Computed values

formula & method & remark & ΔE of reaction with adsorbates at infinite separation [eV] \\
\hline
dissociation of adsorbed Ir(CH$_2$CHCH$_2$)$_3$ into adsorbed Ir(CH$_2$CHCH$_2$)$_2$(CH$_2$CHCH) and H on the Al/Ir-terminated IrAl(110) surface & optB88-vdW//rev-vdW-DF2 & this method puts whole depositions too far uphill & -2.37 \\